HSE06 on r²SCAN geometries gives an O atom (bonded to 2 In, 1 Ga and 1 Zn; 3.96 Å from the defect) at interstitial H (charge +1; as a hydroxyl; nearest metals Zn at 2.3 Å, Ga at 2.4 Å, Zn at 2.4 Å, In at 2.6 Å and Zn at 2.7 Å) in InGaZnO4 (amorphous, quench rate = 3 K/ps) (remark: such values missed their lab check; a learned potential made the glass; the sign means little, as η is near 1) a C_Q(¹⁷O) of -3.51 MHz.